Calculated properties

PET-OMAD-S (machine-learned potential) predicts that Cd4ZnHgS3Te3 (Cm) has a bulk modulus of 49 GPa.
PET-OMat-S (machine-learned potential) predicts that intermetallic Ag5Cu3 (R3m) has a bulk modulus of 101 GPa.
SevenNet-0 (machine-learned potential) predicts that niobium tungsten nickel germanide (Nb3WNi4Ge4) (Pm) has a bulk modulus of 190 GPa.
GGA-PBEsol gives SrPtPdO6 (P312) a bulk modulus of 97 GPa.
MACE-MPA-0 (machine-learned potential) gives Co3Pt3Ni (R3m) a bulk modulus of 227 GPa.
PET-MAD-S 1.6 (machine-learned potential) gives intermetallic MoIr8 (I4/mmm) a bulk modulus of 272 GPa.
GGA-PBEsol gives intermetallic La2YGa6 (R-3m) a bulk modulus of 77 GPa.
GGA-PBEsol gives Fe2CoPd3 (P4/mmm) a bulk modulus of 200 GPa.
GGA-PBEsol predicts that Ba2TeH2 (I4/mmm) has a bulk modulus of 34 GPa.
GGA-PBEsol predicts that intermetallic SrMg6AlIn (P4mm) has a bulk modulus of 39 GPa.
GGA-PBEsol gives Ti2MoGe2Si4 (C222) a bulk modulus of 165 GPa.
MACE-MPA-0 (machine-learned potential) predicts that intermetallic PdNiIn2 (Fm-3m) has a bulk modulus of 116 GPa.
r²SCAN gives silver lanthanum oxide (AgLaO2) (R-3m) a bulk modulus of 99 GPa.
GGA-PBEsol predicts that intermetallic Ag7In3 (C2/m) has a bulk modulus of 99 GPa.
GGA-PBEsol gives Ba4AlInSn2As2 (Pm) a bulk modulus of 25 GPa.
r²SCAN gives intermetallic Ta3In (P4/mmm) a bulk modulus of 169 GPa.